DFT results

[SCAN+rVV10] RuNb3 (P4/mmm): near-Fermi-level density of states (DOS, window half-width ≈ 0.2 eV) = 0.500 states/eV per atom, mean Fermi speed = 5.951 10⁵ m/s
[PET-OMAD-S (machine-learned potential)] Pt2AlGe (Pmc21): bulk elastic modulus = 157 GPa
[r²SCAN] Cu5W (R32): cell volume per atom = 12.4 Å³/atom
[HSE] Pd2Ag2Zn (I4/mmm): near-Fermi-level density of states (DOS, window half-width ≈ 0.2 eV) = 0.201 states/eV per atom, modulus of rigidity (Hill average) = 43.88 GPa, E_VRH = 117.0 GPa, C11 = 168.2 GPa, C12 = 82.01 GPa, C13 = 103.3 GPa